{"compound": "cubic NaPb3", "space_group": "Pm-3m", "method": "PBEsol + Boltzmann transport with electron-phonon scattering", "remark": "the same calculation in r2SCAN missed its lab check", "phonon-limited resistivity at 295 K [μΩ cm]": 22.8, "electron mean free path at 295 K, as ρλ over the phonon-limited resistivity [nm]": 4.35}